Simulation summary

When Te-site P (PTe) in CsLaTe2 [R-3m] (1-in-14 replacement) is calculated with DFT-LDA (remark: doubtful: it includes the strain energy of another functional's geometry), the ΔE_sub is 2.30 eV.
When Pb substituting for Ba in BaZrO3 [Imma] (1 in 8) is calculated with DFT-LDA (remark: doubtful: it includes the strain energy of another functional's geometry), the ΔE_sub is 4.78 eV.
When N-site S (SN) in MnCN2 (manganese(II) carbodiimide) [R-3m] (1-in-16 replacement) is calculated with r2SCAN+rVV10, the ΔE_sub is 2.90 eV.
When Pt-site Al (AlPt) in LaPt2PdSi2 [C2/m] (1-in-8 replacement) is calculated with HSE06 hybrid DFT, the ΔE_sub is 1.57 eV.
We ran MACE-MPA-0 (machine-learned potential) on Co-site Ni (NiCo) in TiCoSi [P-62m] (1-in-9 replacement) and found that its ΔE_sub is -0.06 eV.
When Sc-site Cd (CdSc) (site 3 of 3) in Sc3In2GaN6 [Pm] (1-in-12 replacement) is calculated with DFT-LDA (remark: doubtful: it includes the strain energy of another functional's geometry), the ΔE_sub is 6.27 eV.
We ran HSE06 hybrid DFT on Pd substituting for Zr in ZrB2 [P-3m1] (1 in 18) and found that its ΔE_sub is 5.48 eV.
We ran SevenNet-0 (machine-learned potential) on Si-site Pt (PtSi) in SiC2N4 [Pn-3m] (1-in-8 replacement) and found that its ΔE_sub is 6.49 eV.
When Cd substituting for Mg (next to 1 Mg, 3 Ru and 12 Zn) in Mg3RuZn8 [P3m1] (1 in 9) is calculated with SOGGA, the ΔE_sub is 0.65 eV.
We ran PET-MAD-S 1.6 (machine-learned potential) on In substituting for Sc (site 2 of 2) in Sc2AlN3 [Pmmn] (1 in 16) and found that its ΔE_sub is 4.84 eV.
We ran r2SCAN meta-GGA on Pu-site La (LaPu) in PuH3 (plutonium(III) hydride) [P6_3/mmc] (1-in-6 replacement) and found that its ΔE_sub is -0.20 eV.
We ran r2SCAN meta-GGA on Bi substituting for Sn in Mg2ScSn [P4/mmm] (1 in 8) and found that its ΔE_sub is 0.42 eV.
We ran SevenNet-l3i5 (machine-learned potential) on Ge-site Ga (Ga_Ge) in V5B2Ge [Fmmm] (1-in-4 replacement) and found that its ΔE_sub is 0.70 eV.
When Ga-site In (InGa) (10-fold site) in YRuGa3 [Pm-3m] (1-in-18 replacement) is calculated with AM05 (remark: doubtful: it includes the strain energy of another functional's geometry), the ΔE_sub is 0.71 eV.
We ran HSE06 hybrid DFT on Ta-site W (WTa) (site 3 of 3) in HfTa3C3 [R3m] (1-in-12 replacement) and found that its ΔE_sub is 0.71 eV.
We ran r2SCAN+rVV10 on Y substituting for Lu in LaLuO3 [Pnma] (1 in 8) (remark: doubtful: it includes the strain energy of another functional's geometry) and found that its ΔE_sub is 0.14 eV.